Computed values

RhCl(PF3)2 adsorbed on Rh(111) already carrying 5.1 O adatoms per square nanometre, surface cell area 1.57 nm²
functional: rev-vdW-DF2
shortest rhodium-rhodium bond from adsorbate to surface: 2.59 angstrom
shortest interfacial Cl–Rh bond, adsorbate Cl to surface Rh: 2.37 angstrom
rhodium–chlorine bond length in the adsorbate: 2.51 angstrom
longest rhodium-phosphorus bond length in the adsorbate: 2.20 angstrom
fluorine–phosphorus bond length in the adsorbate: 1.57 angstrom